Relaxed structures from a DFT study of Ta substituting for Al at the Σ5 (310)[001] symmetric tilt grain boundary in CsCl-type IrAl

They can include metastable forms and reference structures, such as a clean host or a free molecule. Learned potentials proposed many of the starting structures, and made any amorphous part.

A slab (Al77Ir78Ta), relaxed in r2SCAN with the first 24 atoms held:
156
Lattice="8.9808 0 0 0 9.4666 0 0 0 38.58" pbc="T T F"
Al 1.499 7.913 16.852
Al 4.492 7.913 16.852
Al 7.486 7.913 16.852
Al 1.499 1.309 17.515
Al 4.492 1.309 17.515
Al 7.486 1.309 17.515
Ir 0.002 5.98 17.542
Ir 2.995 5.98 17.542
Ir 5.989 5.98 17.542
Al 1.499 4.112 18.808
Al 4.492 4.112 18.808
Al 7.486 4.112 18.808
Ir 0.002 9.014 18.815
Ir 2.995 9.014 18.815
Ir 5.989 9.014 18.815
Al 1.499 1.297 20.113
Al 4.492 1.297 20.113
Al 7.486 1.297 20.113
Ir 0.002 5.979 20.097
Ir 2.995 5.979 20.097
Ir 5.989 5.979 20.097
Al 1.499 7.908 20.777
Al 4.492 7.908 20.777
Al 7.486 7.908 20.777
Al 1.501 5.065 6.491
Al 4.495 5.065 6.491
Al 7.488 5.065 6.491
Ir 0.005 3.24 7.346
Ir 2.999 3.24 7.346
Ir 5.993 3.241 7.346
Al 1.5 1.296 8.038
Al 4.494 1.296 8.038
Al 7.488 1.296 8.038
Ir 0.003 6.146 8.192
Ir 2.997 6.146 8.192
Ir 5.991 6.146 8.192
Al 1.5 4.26 9.11
Al 4.494 4.26 9.11
Al 7.488 4.26 9.11
Ir 0.002 8.994 9.116
Ir 2.995 8.994 9.116
Ir 5.989 8.995 9.116
Al 1.5 7.112 9.978
Al 4.493 7.112 9.978
Al 7.487 7.112 9.978
Ir 0.004 2.335 10.099
Ir 2.997 2.335 10.099
Ir 5.991 2.335 10.099
Al 1.5 0.413 10.932
Al 4.493 0.413 10.932
Al 7.487 0.413 10.932
Ir 0.003 5.186 11.028
Ir 2.997 5.186 11.028
Ir 5.991 5.186 11.028
Al 1.5 3.263 11.93
Al 4.493 3.263 11.93
Al 7.487 3.263 11.93
Ir 0.003 7.989 11.966
Ir 2.996 7.989 11.966
Ir 5.99 7.989 11.966
Ir 0.003 1.346 12.908
Ir 2.996 1.346 12.908
Ir 5.99 1.346 12.908
Al 1.499 6.107 12.905
Al 4.493 6.107 12.905
Al 7.487 6.107 12.905
Ir 0.003 4.19 13.835
Ir 2.996 4.19 13.835
Ir 5.99 4.19 13.834
Al 1.499 8.906 13.831
Al 4.493 8.906 13.831
Al 7.486 8.906 13.831
Al 1.499 2.299 14.801
Al 4.493 2.299 14.801
Al 7.486 2.299 14.801
Ir 0.002 7.035 14.796
Ir 2.996 7.035 14.796
Ir 5.989 7.035 14.796
Ir 0.002 0.338 15.744
Ir 2.996 0.338 15.744
Ir 5.989 0.338 15.744
Al 1.499 5.123 15.734
Al 4.493 5.123 15.734
Al 7.486 5.123 15.734
Ir 0.003 3.208 16.717
Ir 2.996 3.208 16.716
Ir 5.99 3.207 16.715
Ir 0.003 3.202 20.904
Ir 2.994 3.202 20.904
Ir 5.989 3.202 20.902
Ir 0.003 0.33 21.892
Ir 2.995 0.33 21.893
Ir 5.989 0.33 21.888
Al 1.498 5.12 21.894
Al 4.493 5.12 21.894
Al 7.485 5.12 21.894
Al 1.499 2.293 22.81
Al 4.492 2.295 22.808
Al 7.487 2.295 22.808
Ir 0.003 7.03 22.86
Ir 2.994 7.03 22.86
Ir 5.989 7.03 22.855
Ir 0.003 4.183 23.788
Ir 2.995 4.183 23.788
Ir 5.989 4.184 23.786
Al 1.499 8.891 23.812
Al 4.492 8.891 23.806
Al 7.486 8.891 23.806
Ir 0.003 1.345 24.713
Ir 2.994 1.345 24.713
Ir 5.989 1.347 24.703
Al 1.499 6.096 24.737
Al 4.491 6.098 24.732
Al 7.488 6.098 24.733
Al 1.499 3.26 25.681
Al 4.492 3.261 25.674
Al 7.487 3.261 25.674
Ir 0.001 7.987 25.722
Ir 2.996 7.987 25.721
Ir 5.989 7.984 25.703
Al 4.506 0.429 26.641
Al 7.473 0.429 26.641
Ir 2.999 5.147 26.613
Ir 8.98 5.147 26.613
Ir 5.989 5.155 26.602
Al 1.499 0.42 26.665
Ir 0.001 2.333 27.538
Ir 2.999 2.333 27.539
Ir 5.99 2.347 27.529
Al 1.5 7.021 27.655
Al 4.507 7.046 27.663
Al 7.472 7.046 27.662
Ir 0.002 8.968 28.542
Ir 2.997 8.968 28.543
Ir 5.989 8.981 28.505
Al 1.498 4.284 28.582
Al 4.511 4.278 28.571
Al 7.467 4.278 28.571
Al 4.51 1.449 29.477
Al 7.468 1.449 29.476
Al 1.499 1.462 29.498
Ir 3.014 6.155 29.5
Ir 5.989 6.176 29.488
Ir 8.964 6.156 29.5
Ir 3.005 3.348 30.373
Ir 5.989 3.336 30.374
Ir 8.972 3.348 30.373
Ta 1.499 7.958 30.55
Al 4.519 7.917 30.64
Al 7.46 7.917 30.642
Ir 5.989 0.444 31.263
Ir 3.03 0.465 31.278
Ir 8.945 0.466 31.277
Al 1.497 2.293 32.082
Al 4.522 2.312 32.108
Al 7.456 2.314 32.109

A slab (Al77Ir78Ta), relaxed in r2SCAN with the first 24 atoms held:
156
Lattice="8.9808 0 0 0 9.4666 0 0 0 38.58" pbc="T T F"
Al 1.499 7.913 16.852
Al 4.492 7.913 16.852
Al 7.486 7.913 16.852
Al 1.499 1.309 17.515
Al 4.492 1.309 17.515
Al 7.486 1.309 17.515
Ir 0.002 5.98 17.542
Ir 2.995 5.98 17.542
Ir 5.989 5.98 17.542
Al 1.499 4.112 18.808
Al 4.492 4.112 18.808
Al 7.486 4.112 18.808
Ir 0.002 9.014 18.815
Ir 2.995 9.014 18.815
Ir 5.989 9.014 18.815
Al 1.499 1.297 20.113
Al 4.492 1.297 20.113
Al 7.486 1.297 20.113
Ir 0.002 5.979 20.097
Ir 2.995 5.979 20.097
Ir 5.989 5.979 20.097
Al 1.499 7.908 20.777
Al 4.492 7.908 20.777
Al 7.486 7.908 20.777
Ta 1.501 5.122 6.405
Al 4.533 5.098 6.428
Al 7.45 5.097 6.427
Ir 5.992 3.242 7.332
Ir 3.027 3.289 7.33
Ir 8.959 3.289 7.332
Al 1.502 1.32 8.041
Al 4.499 1.276 8.009
Al 7.482 1.277 8.011
Ir 3.002 6.153 8.148
Ir 8.98 6.154 8.148
Ir 5.991 6.165 8.187
Al 1.501 4.257 9.127
Al 4.521 4.27 9.112
Al 7.462 4.27 9.112
Ir 3.002 8.992 9.098
Ir 5.99 9.001 9.114
Ir 8.978 8.992 9.098
Al 1.5 7.119 9.97
Al 4.503 7.128 9.997
Al 7.478 7.128 9.997
Ir 0.005 2.342 10.081
Ir 2.996 2.343 10.081
Ir 5.991 2.337 10.087
Al 1.5 0.414 10.916
Al 4.488 0.419 10.926
Al 7.492 0.419 10.926
Ir 0.002 5.199 11.015
Ir 2.998 5.199 11.016
Ir 5.99 5.197 11.029
Al 1.5 3.264 11.926
Al 4.494 3.265 11.924
Al 7.486 3.264 11.923
Ir 0.004 7.994 11.961
Ir 2.994 7.994 11.962
Ir 5.99 7.997 11.971
Ir 0.003 1.35 12.901
Ir 5.989 1.349 12.902
Ir 2.996 1.351 12.9
Al 1.499 6.11 12.904
Al 4.491 6.111 12.909
Al 7.489 6.111 12.908
Ir 0.003 4.191 13.828
Ir 2.996 4.192 13.828
Ir 5.99 4.193 13.83
Al 1.499 8.91 13.829
Al 4.489 8.911 13.832
Al 7.489 8.911 13.832
Al 1.499 2.299 14.799
Al 4.494 2.301 14.798
Al 7.485 2.3 14.799
Ir 0.002 7.037 14.794
Ir 2.996 7.037 14.794
Ir 5.989 7.038 14.797
Ir 0.003 0.34 15.743
Ir 2.995 0.34 15.743
Ir 5.989 0.34 15.742
Al 1.499 5.125 15.732
Al 4.493 5.124 15.733
Al 7.486 5.124 15.733
Ir 0.004 3.208 16.714
Ir 2.995 3.208 16.714
Ir 5.99 3.208 16.715
Ir 0.001 3.204 20.903
Ir 2.996 3.204 20.903
Ir 5.989 3.203 20.904
Ir 0.002 0.332 21.89
Ir 2.996 0.332 21.891
Ir 5.989 0.331 21.89
Al 1.499 5.12 21.896
Al 4.493 5.121 21.896
Al 7.486 5.121 21.896
Al 1.499 2.296 22.81
Al 4.493 2.296 22.81
Al 7.486 2.296 22.81
Ir 0.002 7.03 22.853
Ir 2.996 7.03 22.853
Ir 5.989 7.03 22.853
Ir 0.002 4.183 23.789
Ir 2.996 4.183 23.789
Ir 5.989 4.183 23.79
Al 1.499 8.891 23.808
Al 4.492 8.89 23.808
Al 7.486 8.89 23.808
Ir 0.002 1.346 24.709
Ir 2.996 1.346 24.709
Ir 5.989 1.346 24.708
Al 1.499 6.098 24.734
Al 4.493 6.098 24.734
Al 7.486 6.098 24.734
Al 1.499 3.261 25.683
Al 4.493 3.261 25.683
Al 7.486 3.261 25.683
Ir 0.002 7.982 25.703
Ir 2.996 7.982 25.703
Ir 5.989 7.982 25.703
Ir 0.003 5.151 26.605
Ir 2.996 5.151 26.605
Ir 5.99 5.151 26.606
Al 1.5 0.422 26.651
Al 4.493 0.422 26.651
Al 7.487 0.422 26.651
Ir 0.003 2.34 27.537
Ir 2.997 2.34 27.538
Ir 5.99 2.34 27.537
Al 1.5 7.039 27.661
Al 4.493 7.039 27.661
Al 7.487 7.039 27.661
Ir 0.003 8.966 28.494
Ir 2.997 8.966 28.494
Ir 5.99 8.966 28.494
Al 1.5 4.286 28.592
Al 4.493 4.286 28.592
Al 7.487 4.286 28.592
Al 1.5 1.416 29.471
Al 4.494 1.416 29.471
Al 7.487 1.416 29.471
Ir 0.002 6.162 29.475
Ir 2.996 6.162 29.475
Ir 5.989 6.162 29.475
Ir 0.003 3.306 30.368
Ir 2.997 3.306 30.368
Ir 5.991 3.306 30.368
Al 1.5 7.923 30.559
Al 4.494 7.923 30.559
Al 7.487 7.923 30.559
Ir 0.004 0.408 31.244
Ir 2.998 0.408 31.244
Ir 5.991 0.408 31.244
Al 1.5 2.236 32.083
Al 4.494 2.236 32.083
Al 7.487 2.236 32.083
